{"formula": "HfCs2Cl2F4", "sg": "C2/m", "xc": "DFT-HSE06", "calculated Eg^dir [eV]": 7.37, "calculated Eg (with SOC) [eV]": 7.24, "calculated direct band gap with SOC [eV]": 7.27}
{"formula": "Ba3BiRu2O9", "sg": "C2/c", "xc": "DFT-HSE06", "calculated Eg^dir [eV]": 1.79}